Calculated properties

We ran PBEsol on ordered Hf0.5Zr0.5O2 in No. 115 (ε_biax = -3% in the (001) plane, all other strains zero) and found that its average nearest-neighbor distance is 2.042 Å, its shortest Hf–X distance (X in the first shell) is 2.036 Å and its d_max from Hf to its first coordination shell is 2.036 Å.
When ZrNbO4 in No. 115 (ε_biax = +1.5% in the (001) plane, all other strains zero) is calculated with r2SCAN, the average nearest-neighbor distance is 2.067 Å, the shortest Zr–X distance (X in the first shell) is 2.082 Å and the d_max from Zr to its first coordination shell is 2.082 Å.
When Si2GeSn in P-4m2 (+1.5% biaxial strain in the (001) plane, other dimensions held) is calculated with PBE, the average nearest-neighbor distance is 2.526 Å, the shortest Si–X distance (X in the first shell) is 2.497 Å and the d_max from Si to its first coordination shell is 2.614 Å.
We ran PBE on TaNbCN in No. 156 (under uniaxial strain of +1% in the [1-100] direction, other dimensions fixed) and found that its average nearest-neighbor distance is 2.251 Å, its shortest C–X distance (X in the first shell) is 2.245 Å and its d_max from C to its first coordination shell is 2.255 Å.
When TiMo3CN3 in No. 156 (applied [1-100]–[0001] shear of +3.38%) is calculated with r2SCAN, the average nearest-neighbor distance is 2.137 Å, the shortest Mo–X distance (X in the first shell) is 2.121 Å and the d_max from Mo to its first coordination shell is 2.275 Å.
When CsMgBr3 in No. 194 (lattice fixed to that of CsCdBr3) is calculated with PBE, the average nearest-neighbor distance is 2.970 Å and the average distance from the Mg site to its 6 nearest neighbors is 2.725 Å.
We ran PBEsol on Cr2WHfN4 in P3m1 (on the lattice of Cr2WMoN4) (remark: doubtful) and found that its average nearest-neighbor distance is 2.052 Å and its average distance from the Hf site to its 6 nearest neighbors is 2.244 Å.
We ran PBEsol on CdSc2O4 in No. 227 (lattice fixed to that of CdIn2O4) and found that its average nearest-neighbor distance is 2.174 Å and its average distance from the Sc site to its 6 nearest neighbors is 2.159 Å.
When ordered Si0.5Sn0.5 in No. 51 (ε_biax = -3.6% in the (100) plane, all other strains zero) is calculated with PBEsol, the average nearest-neighbor distance is 2.450 Å, the shortest Si–X distance (X in the first shell) is 2.380 Å and the d_max from Si to its first coordination shell is 2.520 Å.
When InCuGa2O4 in No. 187 (applied [0001]–[11-20] shear of +2.25%) is calculated with PBEsol, the average nearest-neighbor distance is 1.971 Å, the shortest O–X distance (X in the first shell) is 1.844 Å and the d_max from O to its first coordination shell is 2.256 Å.
We ran PBE on Zr2N2O in No. 9 (lattice fixed to that of Ti2N2O) and found that its average nearest-neighbor distance is 1.957 Å and its average Zr-site bond length (first coordination sphere) is 2.055 Å.
When GeSn3S5Se3 in Pm (+1.6% biaxial strain in the (001) plane, other dimensions held) is calculated with PBE+D3(BJ), the average nearest-neighbor distance is 2.578 Å, the shortest S–X distance (X in the first shell) is 2.461 Å and the d_max from S to its first coordination shell is 2.632 Å.
When Hf3C2 in No. 194 is calculated with r2SCAN (remark: doubtful), the average nearest-neighbor distance is 2.236 Å and the length of lattice vector c is 16.31 Å.
We ran r2SCAN on Ba2PbSnO6 in No. 123 (ε_biax = +1% in the (001) plane, all other strains zero) and found that its average nearest-neighbor distance is 2.268 Å, its shortest Pb–X distance (X in the first shell) is 2.129 Å and its d_max from Pb to its first coordination shell is 2.186 Å.
When Na2In2GeS6 in No. 9 (under uniaxial strain of +2.25% in the [100] direction, other dimensions fixed) is calculated with PBE, the average nearest-neighbor distance is 2.438 Å, the shortest Na–X distance (X in the first shell) is 2.813 Å and the d_max from Na to its first coordination shell is 3.184 Å.
When Co3PdSi4 in R3 (+1.5% uniaxial strain along [0001], other dimensions held) is calculated with PBE, the average nearest-neighbor distance is 2.353 Å, the shortest Co–X distance (X in the first shell) is 2.339 Å and the d_max from Co to its first coordination shell is 2.857 Å.
We ran PBE on Co6HfZr2Si6 in No. 12 (under uniaxial strain of +1.5% in the [100] direction, other dimensions fixed) and found that its average nearest-neighbor distance is 2.375 Å, its shortest Si–X distance (X in the first shell) is 2.242 Å and its d_max from Si to its first coordination shell is 2.383 Å.
When NaCrP2S7 in No. 5 (ε_biax = +2.4% in the (001) plane, all other strains zero) is calculated with PBE, the average nearest-neighbor distance is 2.177 Å, the shortest P–X distance (X in the first shell) is 2.035 Å and the d_max from P to its first coordination shell is 2.153 Å.
We ran PBEsol on MgCd2Zn3O6 in Cm (+3% uniaxial strain along [001], other dimensions held) and found that its average nearest-neighbor distance is 2.023 Å, its shortest Cd–X distance (X in the first shell) is 2.175 Å and its d_max from Cd to its first coordination shell is 2.216 Å.
When CoIn3 in No. 136 (lattice fixed to that of RhIn3) is calculated with LDA, the average nearest-neighbor distance is 2.626 Å and the average distance from the Co site to its 9 nearest neighbors is 2.714 Å.
We ran PBEsol on AuAgBr2 in No. 160 (remark: doubtful) and found that its average nearest-neighbor distance is 2.613 Å and its length of lattice vector c is 20.37 Å.
When Ir2GaSb in No. 187 (applied [11-20]–[1-100] shear of +1.5%) is calculated with PBE, the average nearest-neighbor distance is 2.632 Å, the shortest Sb–X distance (X in the first shell) is 2.677 Å and the d_max from Sb to its first coordination shell is 2.682 Å.
When CsRbCd2F6 in Fm-3m (+2% uniaxial strain along [111], other dimensions held) is calculated with PBE, the average nearest-neighbor distance is 2.466 Å, the shortest F–X distance (X in the first shell) is 2.282 Å and the d_max from F to its first coordination shell is 2.282 Å.
We ran PBE on Mg4Ge2SnSiN8 in No. 1 (applied [001]–[100] shear of +1.5%) and found that its average nearest-neighbor distance is 1.904 Å, its shortest N–X distance (X in the first shell) is 1.771 Å and its d_max from N to its first coordination shell is 2.174 Å.